Calculated properties

When otavite (CdCO3) (R-3c) is calculated with vdW-DF3-opt2, the rigidity modulus μ of the isotropic aggregate is 34.6 GPa, the effective isotropic Young modulus Y is 93.3 GPa, the isotropic Poisson's ratio is 0.347, the elastic modulus C11 is 186 GPa, the elastic modulus C12 is 96.8 GPa and the elastic modulus C13 is 77.8 GPa. We ran HSE06+D3 on zinc-blende GaSb (F-43m) and found that its calculated Eg^dir is 1.10 eV. Measurements on it find a band gap of 0.67 eV (zincblende, 300 K). We ran r²SCAN+U+rVV10 on Rb2CuCl4 (Cmce) and found that its magnetization M is 0.14 μB per atom. When cuprostibite (Cu2Sb) is calculated with rVV10, the unit-cell parameter a is 4.069 angstrom and the c-axis length is 6.205 angstrom. Experimentally, Cu2Sb (P4/nmm) has a = 4, c = 6.092 Å (tetragonal). We ran PBE, Reuss's bound, as under hydrostatic pressure on BaMgF4 (Cmc21) and found that its bulk modulus B0 is 54 GPa. As measured, BaMgF4 (Cmc21) has a bulk modulus of 60.65 GPa (orthorhombic, 293 K, adiabatic, Hill average of single-crystal constants, ultrasonic pulse). We ran mBJ on AgIO3 (Pca2_1) (on the r2SCAN+rVV10 structure) and found that its calculated Eg^dir is 3.46 eV. In experiments on it, the band gap is 3.4 eV (approximate value). We ran revPBE on spinel CuRh2S4 (Fd-3m) and found that its longitudinal acoustic velocity (vL) is 5.16 km/s, its S-wave velocity VS is 2.47 km/s and its θD is 318 K. We ran LDA+U on rock-salt TmTe (4f electrons in the valence) (remark: without LO-TO splitting) and found that its ω_max(Γ) is 117 1/cm. As measured, TmTe (Fm-3m) has a zone-centre TO phonon of 115 cm⁻¹ (IR reflectivity).